{"formula": "TlNiSO4", "sg": "P21/m", "xc": "r²SCAN+U", "6s-projected electron count per Tl site in the occupied bands": 1.9, "occupied Tl 6s band center relative to the valence band maximum [eV]": -5.35, "6p-projected electron count per Tl site in the occupied bands": 0.7, "occupied Tl 6p band center relative to the valence band maximum [eV]": -3.62, "3d-projected electron count per Ni site in the occupied bands": 8.7, "occupied Ni 3d band center relative to the valence band maximum [eV]": -1.82}
{"formula": "silver neptunium bromide AgNpBr4", "sg": "P2/m, #10", "xc": "r²SCAN+rVV10", "in-plane electron mass [m₀]": 9.4, "electron effective mass for density of states calculations [m₀]": 7.5, "effective density of states at the conduction band edge at 300 K [cm^-3]": 5.1e+20, "ΔE to next CB (same spin) [eV]": 0.01, "absolute energy difference between the majority- and minority-spin conduction band edges [eV]": 0.80, "effective mass of holes [m₀]": 2.1}